Calculated properties

When La3AlO6 in Cmc21 is calculated with DFT-r2SCAN, the maximum longitudinal piezoelectric modulus e is 0.21 C m⁻², the effective d33 along the optimum direction is 1.5 pC/N, the largest shear piezoelectric modulus d is 4.1 pC/N, the hydrostatic charge coefficient dh (absolute value) is 2.9 pC/N, the largest longitudinal piezoelectric voltage constant is 9.5 mV m/N and the max. thickness-mode k² is 0.1 %.

We ran DFT-r2SCAN on SrCaZnP2 in Cmc21, #36 and found that its maximum longitudinal piezoelectric modulus e is 0.77 C m⁻², its effective d33 along the optimum direction is 16.3 pC/N, its largest shear piezoelectric modulus d is 31.8 pC/N, its hydrostatic charge coefficient dh (absolute value) is 7.5 pC/N, its largest longitudinal piezoelectric voltage constant is 98.7 mV m/N and its max. thickness-mode k² is 5.5 %.

We ran DFT-r2SCAN on La3YSc4O12 in Pm and found that its maximum longitudinal piezoelectric modulus e is 0.43 C m⁻², its effective d33 along the optimum direction is 2.0 pC/N, its largest shear piezoelectric modulus d is 4.4 pC/N, its hydrostatic charge coefficient dh (absolute value) is 1.0 pC/N, its largest longitudinal piezoelectric voltage constant is 7.8 mV m/N and its max. thickness-mode k² is 0.3 %.

When MgInAlF6 in P312, #149 is calculated with DFT-r2SCAN, the maximum longitudinal piezoelectric modulus e is 0.23 C m⁻², the effective d33 along the optimum direction is 5.2 pC/N, the largest shear piezoelectric modulus d is 10.5 pC/N, the hydrostatic charge coefficient dh (absolute value) is 0.0 pC/N, the largest longitudinal piezoelectric voltage constant is 68.7 mV m/N and the max. thickness-mode k² is 0.8 %.

We ran DFT-r2SCAN on Al2CO in P-4m2 and found that its maximum longitudinal piezoelectric modulus e is 0.36 C m⁻², its effective d33 along the optimum direction is 1.3 pC/N, its largest shear piezoelectric modulus d is 4.3 pC/N, its hydrostatic charge coefficient dh (absolute value) is 0.0 pC/N, its largest longitudinal piezoelectric voltage constant is 13.3 mV m/N and its max. thickness-mode k² is 0.4 %.

When Hg3ZnS4 in P-43m is calculated with r2SCAN+rVV10 and r2SCAN, the maximum longitudinal piezoelectric modulus e is 0.83 C m⁻², the effective d33 along the optimum direction is 17.0 pC/N, the largest shear piezoelectric modulus d is 29.5 pC/N, the hydrostatic charge coefficient dh (absolute value) is 0.0 pC/N, the largest longitudinal piezoelectric voltage constant is 89.1 mV m/N and the max. thickness-mode k² is 3.9 %.

We ran DFT-r2SCAN on CsNa3P4O12·4H2O in Imm2, #44 and found that its maximum longitudinal piezoelectric modulus e is 0.27 C m⁻², its effective d33 along the optimum direction is 5.9 pC/N, its largest shear piezoelectric modulus d is 9.4 pC/N, its hydrostatic charge coefficient dh (absolute value) is 5.7 pC/N, its largest longitudinal piezoelectric voltage constant is 136 mV m/N and its max. thickness-mode k² is 3.5 %.

We ran DFT-r2SCAN on Zn8TeSe7 in F-43m and found that its maximum longitudinal piezoelectric modulus e is 0.03 C m⁻², its effective d33 along the optimum direction is 0.3 pC/N, its largest shear piezoelectric modulus d is 0.6 pC/N, its hydrostatic charge coefficient dh (absolute value) is 0.0 pC/N, its largest longitudinal piezoelectric voltage constant is 4.0 mV m/N and its max. thickness-mode k² is 0.0 %.

When AgAlSnSe4 in I-4, #82 is calculated with r2SCAN+rVV10 and r2SCAN, the maximum longitudinal piezoelectric modulus e is 0.23 C m⁻², the effective d33 along the optimum direction is 5.4 pC/N, the largest shear piezoelectric modulus d is 11.8 pC/N, the hydrostatic charge coefficient dh (absolute value) is 0.0 pC/N, the largest longitudinal piezoelectric voltage constant is 60.9 mV m/N and the max. thickness-mode k² is 0.9 %.

We ran r2SCAN+rVV10 and r2SCAN on Cs3SbS3 in P213, #198 and found that its maximum longitudinal piezoelectric modulus e is 0.05 C m⁻², its effective d33 along the optimum direction is 4.0 pC/N, its largest shear piezoelectric modulus d is 6.9 pC/N, its hydrostatic charge coefficient dh (absolute value) is 0.0 pC/N, its largest longitudinal piezoelectric voltage constant is 52.8 mV m/N and its max. thickness-mode k² is 0.1 %.

When Pb2ZrTiO6 (PZT 50/50) in P4mm, #99 is calculated with DFT-r2SCAN, the maximum longitudinal piezoelectric modulus e is 6.22 C m⁻², the hydrostatic charge coefficient dh (absolute value) is 30.0 pC/N, the largest longitudinal piezoelectric voltage constant is 154 mV m/N, the max. thickness-mode k² is 37.2 % and the largest squared electromechanical coupling factor for thickness-shear vibration is 48.8 %.

When InGaTeSe in P3m1, #156 is calculated with r2SCAN+rVV10 and r2SCAN, the maximum longitudinal piezoelectric modulus e is 0.35 C m⁻², the effective d33 along the optimum direction is 9.4 pC/N, the largest shear piezoelectric modulus d is 20.2 pC/N, the hydrostatic charge coefficient dh (absolute value) is 0.5 pC/N, the largest longitudinal piezoelectric voltage constant is 87.8 mV m/N and the max. thickness-mode k² is 1.6 %.

When MnRhSnO6 in P42nm, #102 is calculated with PBEsol+U, the maximum longitudinal piezoelectric modulus e is 0.07 C m⁻², the effective d33 along the optimum direction is 0.3 pC/N, the largest shear piezoelectric modulus d is 0.5 pC/N, the hydrostatic charge coefficient dh (absolute value) is 0.3 pC/N, the largest longitudinal piezoelectric voltage constant is 1.4 mV m/N and the max. thickness-mode k² is 0.0 %.

We ran DFT-r2SCAN on MgZnSeS in P3m1, #156 and found that its maximum longitudinal piezoelectric modulus e is 0.31 C m⁻², its effective d33 along the optimum direction is 7.1 pC/N, its largest shear piezoelectric modulus d is 13.2 pC/N, its hydrostatic charge coefficient dh (absolute value) is 0.0 pC/N, its largest longitudinal piezoelectric voltage constant is 94.8 mV m/N and its max. thickness-mode k² is 1.5 %.

When Gd3FeO6 in Cmc21, #36 is calculated with r2SCAN+U and HSE06, the maximum longitudinal piezoelectric modulus e is 0.24 C m⁻², the effective d33 along the optimum direction is 2.2 pC/N, the largest shear piezoelectric modulus d is 5.2 pC/N, the hydrostatic charge coefficient dh (absolute value) is 0.2 pC/N, the largest longitudinal piezoelectric voltage constant is 16.0 mV m/N and the max. thickness-mode k² is 0.2 %.

When Mg(IO3)2 (magnesium iodate) in P21, #4 is calculated with DFT-r2SCAN, the maximum longitudinal piezoelectric modulus e is 1.24 C m⁻², the effective d33 along the optimum direction is 41.2 pC/N, the largest shear piezoelectric modulus d is 38.7 pC/N, the hydrostatic charge coefficient dh (absolute value) is 37.4 pC/N, the largest longitudinal piezoelectric voltage constant is 464 mV m/N and the max. thickness-mode k² is 42.4 %.

When CuAlBr4 (copper(I) tetrabromoaluminate) in P-42c, #112 is calculated with r2SCAN+rVV10 and r2SCAN, the maximum longitudinal piezoelectric modulus e is 0.11 C m⁻², the effective d33 along the optimum direction is 4.3 pC/N, the largest shear piezoelectric modulus d is 11.7 pC/N, the hydrostatic charge coefficient dh (absolute value) is 0.0 pC/N, the largest longitudinal piezoelectric voltage constant is 98.5 mV m/N and the max. thickness-mode k² is 0.7 %.

We ran DFT-r2SCAN on Na3VO4·3H2O in R3, #146 and found that its maximum longitudinal piezoelectric modulus e is 0.62 C m⁻², its effective d33 along the optimum direction is 9.9 pC/N, its largest shear piezoelectric modulus d is 17.4 pC/N, its hydrostatic charge coefficient dh (absolute value) is 8.1 pC/N, its largest longitudinal piezoelectric voltage constant is 151 mV m/N and its max. thickness-mode k² is 7.0 %.

We ran DFT-r2SCAN on Cu3TaTeSe3 in R3m, #160 and found that its maximum longitudinal piezoelectric modulus e is 0.16 C m⁻², its effective d33 along the optimum direction is 3.3 pC/N, its largest shear piezoelectric modulus d is 5.5 pC/N, its hydrostatic charge coefficient dh (absolute value) is 1.6 pC/N, its largest longitudinal piezoelectric voltage constant is 50.4 mV m/N and its max. thickness-mode k² is 0.6 %.

We ran r2SCAN+U and HSE06 on CeSiBO5 in P31 and found that its maximum longitudinal piezoelectric modulus e is 0.29 C m⁻², its effective d33 along the optimum direction is 1.8 pC/N, its largest shear piezoelectric modulus d is 3.3 pC/N, its hydrostatic charge coefficient dh (absolute value) is 1.0 pC/N, its largest longitudinal piezoelectric voltage constant is 19.3 mV m/N and its max. thickness-mode k² is 0.4 %.

We ran DFT-r2SCAN on Cd2SnGeP4 in I-4 and found that its maximum longitudinal piezoelectric modulus e is 0.08 C m⁻², its effective d33 along the optimum direction is 0.9 pC/N, its largest shear piezoelectric modulus d is 2.5 pC/N, its hydrostatic charge coefficient dh (absolute value) is 0.0 pC/N, its largest longitudinal piezoelectric voltage constant is 7.5 mV m/N and its max. thickness-mode k² is 0.0 %.

We ran r2SCAN+rVV10 and r2SCAN on WZ indium phosphide and found that its maximum longitudinal piezoelectric modulus e is 0.08 C m⁻², its effective d33 along the optimum direction is 1.1 pC/N, its largest shear piezoelectric modulus d is 2.5 pC/N, its hydrostatic charge coefficient dh (absolute value) is 0.6 pC/N, its largest longitudinal piezoelectric voltage constant is 10.6 mV m/N and its max. thickness-mode k² is 0.1 %.

We ran DFT-r2SCAN on Au2O3 in Fdd2 and found that its maximum longitudinal piezoelectric modulus e is 0.42 C m⁻², its effective d33 along the optimum direction is 3.8 pC/N, its largest shear piezoelectric modulus d is 8.1 pC/N, its hydrostatic charge coefficient dh (absolute value) is 1.4 pC/N, its largest longitudinal piezoelectric voltage constant is 43.4 mV m/N and its max. thickness-mode k² is 1.4 %.

When huntite-type yttrium gallium borate in R32, #155 is calculated with DFT-r2SCAN, the maximum longitudinal piezoelectric modulus e is 0.94 C m⁻², the effective d33 along the optimum direction is 7.5 pC/N, the largest shear piezoelectric modulus d is 16.8 pC/N, the hydrostatic charge coefficient dh (absolute value) is 0.0 pC/N, the largest longitudinal piezoelectric voltage constant is 65.1 mV m/N and the max. thickness-mode k² is 2.4 %.

When Na2NiO2 in Cmc21, #36 is calculated with r2SCAN+U, the maximum longitudinal piezoelectric modulus e is 0.20 C m⁻², the effective d33 along the optimum direction is 10.5 pC/N, the largest shear piezoelectric modulus d is 23.4 pC/N, the hydrostatic charge coefficient dh (absolute value) is 0.8 pC/N, the largest longitudinal piezoelectric voltage constant is 144 mV m/N and the max. thickness-mode k² is 0.6 %.

When Cu2InAlSeS3 in P1 is calculated with DFT-r2SCAN, the maximum longitudinal piezoelectric modulus e is 0.26 C m⁻², the effective d33 along the optimum direction is 3.0 pC/N, the largest shear piezoelectric modulus d is 5.2 pC/N, the hydrostatic charge coefficient dh (absolute value) is 0.5 pC/N, the largest longitudinal piezoelectric voltage constant is 34.4 mV m/N and the max. thickness-mode k² is 0.6 %.

When orthorhombic zirconium molybdate is calculated with DFT-r2SCAN, the maximum longitudinal piezoelectric modulus e is 0.58 C m⁻², the effective d33 along the optimum direction is 8.3 pC/N, the largest shear piezoelectric modulus d is 16.5 pC/N, the hydrostatic charge coefficient dh (absolute value) is 6.8 pC/N, the largest longitudinal piezoelectric voltage constant is 70.9 mV m/N and the max. thickness-mode k² is 3.0 %.

We ran r2SCAN+U and HSE06 on Y3CoO6 in Cmc21, #36 and found that its maximum longitudinal piezoelectric modulus e is 0.25 C m⁻², its effective d33 along the optimum direction is 4.4 pC/N, its largest shear piezoelectric modulus d is 11.6 pC/N, its hydrostatic charge coefficient dh (absolute value) is 1.8 pC/N, its largest longitudinal piezoelectric voltage constant is 33.5 mV m/N and its max. thickness-mode k² is 0.2 %.

We ran r2SCAN+rVV10 and r2SCAN on MgHgZn2Se4 in I-42m, #121 and found that its maximum longitudinal piezoelectric modulus e is 0.24 C m⁻², its effective d33 along the optimum direction is 4.2 pC/N, its largest shear piezoelectric modulus d is 8.7 pC/N, its hydrostatic charge coefficient dh (absolute value) is 0.0 pC/N, its largest longitudinal piezoelectric voltage constant is 43.4 mV m/N and its max. thickness-mode k² is 0.6 %.

When Co3Fe(PO4)4 in Pm, #6 is calculated with r2SCAN+U and HSE06, the maximum longitudinal piezoelectric modulus e is 0.41 C m⁻², the effective d33 along the optimum direction is 3.3 pC/N, the largest shear piezoelectric modulus d is 5.6 pC/N, the hydrostatic charge coefficient dh (absolute value) is 1.5 pC/N, the largest longitudinal piezoelectric voltage constant is 26.6 mV m/N and the max. thickness-mode k² is 0.8 %.

We ran DFT-r2SCAN on chalcopyrite beryllium silicon nitride in I-42d, #122 and found that its maximum longitudinal piezoelectric modulus e is 0.11 C m⁻², its effective d33 along the optimum direction is 0.2 pC/N, its largest shear piezoelectric modulus d is 0.4 pC/N, its hydrostatic charge coefficient dh (absolute value) is 0.0 pC/N, its largest longitudinal piezoelectric voltage constant is 3.0 mV m/N and its max. thickness-mode k² is 0.0 %.

When BaNiF4 in Cmc21 is calculated with r2SCAN+U and HSE06, the maximum longitudinal piezoelectric modulus e is 0.58 C m⁻², the effective d33 along the optimum direction is 9.1 pC/N, the largest shear piezoelectric modulus d is 27.8 pC/N, the hydrostatic charge coefficient dh (absolute value) is 5.4 pC/N, the largest longitudinal piezoelectric voltage constant is 105 mV m/N and the max. thickness-mode k² is 4.6 %.